Computed values

r2SCAN gives the (001) surface of FeCr2S4 in C2/m (5.1 Å film) (remark: doubtful: the result may have an error that comes from the set-up or the analysis) a work function of 5.51 eV.